Computed values

| Compound | Space group | System | Theory | Remark | Result |
|---|---|---|---|---|---|
| *O3 → *O2 + *O over Ru(10-15) | - | - | r²SCAN+rVV10//rev-vdW-DF2 | the same calculation in rev-vdW-DF2 missed its lab check; it probably has a faster way to split; no saddle, as the path falls straight to the products; further bonds break past the saddle | forward barrier on the proposed reaction coordinate, measured from the adsorbed reactant 0.19 eV; maximum energy along the proposed reaction path, relative to the gas-phase reactant -4.18 eV |
| one Sn atom on suspended single-layer 1H-WS2 with two adjacent S2 double vacancies, each an empty column | - | - | rev-vdW-DF2 on r²SCAN+rVV10 geometries | the same calculation in r2SCAN+rVV10 missed its lab check; a lower state that displaces an atom of the sheet isn't counted | E_sheet + E_free atom − E_sheet+atom at the most stable site 3.34 eV; most favourable site energy, adatom on the perfect sheet taken as zero -2.31 eV |
| tungsten (W) | Im-3m, #229 | Y substitutional | RPBE | the same calculation in PBEsol missed its lab check | Ω_rel 7.2 Å^3; strain derivative of the formation energy under tensile biaxial strain in the (110) plane -156 meV/%; strain derivative of the defect formation energy under uniaxial tension along [100] -59 meV/% |
| α-cristobalite SiO2(101) with 4.9 single Si-OH groups per nm² | - | reaction O-ZrCl3* + H2O → O-ZrCl2(OH)* + HCl (co-reactant's ligand exchange; following O-H* + ZrCl4 → O-ZrCl3* + HCl; the grafted Zr is bonded to one O and one OH of the surface), A = 1.63 nm² per surface cell | transition-state theory on r²SCAN+rVV10 | this method missed its lab check on barriers; the products lie above the transition state | log10 of the reaction rate per free site in s⁻¹ from the gas at 1 Torr and 200 °C 3.2; log10 of the reaction rate per free site in s⁻¹ from the gas at 1 Torr and 300 °C 3.2; log10 of the reaction rate per free site in s⁻¹ from the gas at 1 Torr and 400 °C 3.2; log10 of the rate constant in s⁻¹ from the adsorbed state at 100 °C 1.4; log10 of the rate constant in s⁻¹ from the adsorbed state at 200 °C 4.0; log10 of the rate constant in s⁻¹ from the adsorbed state at 300 °C 5.7 |